{"compound": "PtNiBa2O6", "space_group": "No. 11", "method": "r²SCAN+U", "shear modulus G [GPa]": 36, "Young modulus [GPa]": 95}
{"compound": "ScNdSi", "space_group": "No. 139", "method": "r²SCAN+rVV10", "shear modulus G [GPa]": 49, "Young modulus [GPa]": 121}
{"compound": "Ca5ScS6", "space_group": "P-3m1", "method": "DFT (r2SCAN)", "shear modulus G [GPa]": 47, "Young modulus [GPa]": 115}
{"compound": "Y7Cu3Te12", "space_group": "P1", "method": "r²SCAN+rVV10", "shear modulus G [GPa]": 23, "Young modulus [GPa]": 58}
{"compound": "GdLiSiO4", "space_group": "No. 62", "method": "DFT (r2SCAN)", "shear modulus G [GPa]": 41, "Young modulus [GPa]": 104}
{"compound": "Ti2Sc3B4N3", "space_group": "No. 186", "method": "DFT (r2SCAN)", "shear modulus G [GPa]": 202, "Young modulus [GPa]": 470}
{"compound": "LiBiTe2", "space_group": "R-3m", "method": "r²SCAN+rVV10", "shear modulus G [GPa]": 21, "Young modulus [GPa]": 52}
{"compound": "RbV7O16", "space_group": "P1", "method": "DFT (r2SCAN)", "shear modulus G [GPa]": 16, "Young modulus [GPa]": 40}
{"compound": "Ga3AsS3", "space_group": "No. 17", "method": "r²SCAN+rVV10", "shear modulus G [GPa]": 33, "Young modulus [GPa]": 82}
{"compound": "BiBaRbF6", "space_group": "No. 9", "method": "r²SCAN+U", "shear modulus G [GPa]": 19, "Young modulus [GPa]": 49}
{"compound": "TaRbTeO6", "space_group": "No. 74", "method": "DFT (r2SCAN)", "shear modulus G [GPa]": 94, "Young modulus [GPa]": 226}
{"compound": "Pd3Ta", "space_group": "No. 194", "method": "DFT (LDA)", "shear modulus G [GPa]": 103, "Young modulus [GPa]": 273}
{"compound": "NiNb7V7AsO32", "space_group": "P1", "method": "r²SCAN+U", "shear modulus G [GPa]": 105, "Young modulus [GPa]": 272}
{"compound": "strontium nickelate", "space_group": "No. 62", "method": "r²SCAN+U", "shear modulus G [GPa]": 51, "Young modulus [GPa]": 130}
{"compound": "Nd2SrO4", "space_group": "No. 62", "method": "DFT (r2SCAN)", "shear modulus G [GPa]": 50, "Young modulus [GPa]": 126}
{"compound": "Au11Be6AgO24", "space_group": "No. 8", "method": "r²SCAN+rVV10", "shear modulus G [GPa]": 47, "Young modulus [GPa]": 125}
{"compound": "Zn5Cs12GeSe12", "space_group": "No. 1", "method": "r²SCAN+rVV10", "shear modulus G [GPa]": 6, "Young modulus [GPa]": 17}
{"compound": "quartz-type boron arsenate", "space_group": "No. 152", "method": "DFT (r2SCAN)", "shear modulus G [GPa]": 66, "Young modulus [GPa]": 158}
{"compound": "CuCrO4", "space_group": "Cmcm", "method": "r²SCAN+rVV10", "shear modulus G [GPa]": 43, "Young modulus [GPa]": 112}
{"compound": "Zn4B6O13", "space_group": "No. 217", "method": "DFT (r2SCAN)", "shear modulus G [GPa]": 95, "Young modulus [GPa]": 247}
{"compound": "Cu2IrLa4Si3HBr", "space_group": "No. 156", "method": "DFT (r2SCAN)", "shear modulus G [GPa]": 37, "Young modulus [GPa]": 95}
{"compound": "Lu2Se3", "space_group": "R-3m", "method": "r²SCAN+D4", "shear modulus G [GPa]": 18, "Young modulus [GPa]": 44}
{"compound": "Zn2SeS", "space_group": "I-42d", "method": "DFT (r2SCAN)", "shear modulus G [GPa]": 33, "Young modulus [GPa]": 85}
{"compound": "ScLaGe", "space_group": "No. 62", "method": "DFT (r2SCAN)", "shear modulus G [GPa]": 42, "Young modulus [GPa]": 103}